Computed values

[r²SCAN+rVV10] Si2B11O10S7 [P-3, trigonal]: energy relative to competing phases = 37 meV per atom
[r²SCAN+rVV10] Na3In2Bi3 [Cmcm, orthorhombic]: energy relative to competing phases = 5 meV per atom
[r²SCAN+U] Na5Cu2Ni3O10 [C2/m]: energy relative to competing phases = 23 meV per atom
[r²SCAN+rVV10] BaLu2Te4 [C2/m, monoclinic]: energy relative to competing phases = 54 meV per atom
[r2SCAN meta-GGA] Ir2Be2Si [I4/mmm, tetragonal]: energy relative to competing phases = 125 meV per atom, DOS at EF = 0.17 per eV per atom
[r2SCAN meta-GGA] Mn2CoGe2 [Pmma]: energy relative to competing phases = 34 meV per atom, DOS at EF = 0.42 per eV per atom
[r2SCAN meta-GGA] Na2CdH4 [Ama2, orthorhombic]: energy relative to competing phases = 40 meV per atom
[r²SCAN+rVV10] Ba(OH)2·H2O [Pm, monoclinic]: energy relative to competing phases = 35 meV per atom, E_coh per atom = 4.14 eV/atom
[r²SCAN+U] Ag3FeSc3RhO9 [P3m1, trigonal]: energy relative to competing phases = 28 meV per atom
[r²SCAN+rVV10] SrAu2GeSe4 [I222, orthorhombic]: energy relative to competing phases = 33 meV per atom
[r²SCAN+rVV10] beryllium polyphosphate (BeP2O6) [P6_1, hexagonal]: energy relative to competing phases = 44 meV per atom
[r²SCAN+D4] chlorothiodithiazyl chloride (N2S3Cl2) [P2_1, monoclinic]: energy relative to competing phases = 315 meV per atom